compound; system; functional; remark; result
bare β-Si3N4 (0001) surface; "C atom (bonded to O and 2 C, and to N of the surface; one of 2 alike) of intact adsorbed hexafluoroacetylacetone (enol), surface coverage 0.67 nm⁻²"; PBEsol ΔSCF on r²SCAN+rVV10 geometries; "its lab check passed, but had no case like this; the surface is metastable, as it has a lower form; at best metastable, as a reacted form is lower"; C 1s BE (vs. E_vac of the adsorbate-free surface, one-point calibration to experiment) 294.02 eV
hydroxylated α-Al2O3(0001), with 5.1 terminal OH and 5.1 bridging OH per nm²; "C atom (bonded to 3 H and C; 2.4 Å above the adsorbate-free surface's top heavy atom) of intact adsorbed acetylacetone (enol), coverage 0.73 per nm²"; PBEsol ΔSCF on r²SCAN+rVV10 geometries; a bond of the surface opens; C 1s BE (vs. E_vac of the adsorbate-free surface, one-point calibration to experiment) 291.77 eV
pristine surface of amorphous HfO2; "C atom (in C2H5O; bonded to 2 H, O and C) of reacted EtOH (split into C2H5O (on Hf) and H (on O)), surface coverage 0.84 nm⁻²"; PBEsol ΔSCF on r²SCAN+rVV10 geometries; "its lab check passed, but had no case like this; one small patch, and a learned potential made the glass; other products may be lower"; C 1s BE (vs. E_vac of the adsorbate-free surface, one-point calibration to experiment) 291.62 eV
clean (-111) face of ZrO2 in the monoclinic phase; "C atom (in C2H6N; bonded to 3 H and N; C-N 1.44 Å; one of 3 alike) of the adsorbed product of the step Hf(NMe2)3* → Hf(NMe2)2* + NMe2* (earlier: Hf(NMe2)4 dissociates at its bond to NMe2), surface coverage 0.75 nm⁻²"; r²SCAN ΔSCF on r²SCAN+rVV10 geometries; "its lab check passed, but had no case like this; the product may have lower forms"; C 1s BE (vs. E_vac of the adsorbate-free surface, one-point calibration to experiment) 290.20 eV
Ru(0001) with a quarter monolayer of atomic oxygen adsorbed at hcp hollows in a (2×2) arrangement; "C atom (bonded to 3 H and C; one of 6 alike) of intact adsorbed 2,2,6,6-tetramethyl-3,5-heptanedione (enol), surface coverage 0.57 nm⁻²"; PBEsol ΔSCF on r²SCAN+rVV10 geometries; its lab check passed, but had no case like this; C 1s binding energy (referenced to the Fermi level, calibrated to one measured line) 284.76 eV
(101) surface of α-cristobalite SiO2 with a single-silanol density of 4.9 nm⁻²; "C atom (in C3H9O2Si; bonded to 3 H and Si) of the adsorbed product of the step O-H* + SiMe(OMe)3 → O-SiMe(OMe)2* + MeOH, surface coverage 0.61 nm⁻²"; HSE06 ΔSCF on r²SCAN+rVV10 geometries; "its lab check passed, but had no case like this; the product may have lower forms"; C 1s BE (vs. E_vac of the adsorbate-free surface, one-point calibration to experiment) 290.59 eV
clean (111) surface of copper; "C atom (in C2H6Al; bonded to 3 H and Al; one of 2 alike) of the adsorbed product of the step AlHMe2 → AlMe2* + H*, surface coverage 1.14 nm⁻²"; r²SCAN ΔSCF on r²SCAN+rVV10 geometries; "its lab check passed, but had no case like this; the product may have lower forms"; C 1s binding energy (referenced to the Fermi level, calibrated to one measured line) 283.01 eV
β-phase Ga2O3 (010) facet with a hydroxyl layer of 5.8 terminally bound and 5.8 bridge-bonded OH per nm²; "C atom (in C4H10Ga; bonded to 3 H and C; C-C 1.53 Å) of the adsorbed product of the step O-H* + GaEt3 → O-GaEt2* + C2H6, surface coverage 0.73 nm⁻²"; HSE06 ΔSCF on r²SCAN+rVV10 geometries; "its lab check passed, but had no case like this; the product may have lower forms"; C 1s BE (vs. E_vac of the adsorbate-free surface, one-point calibration to experiment) 289.93 eV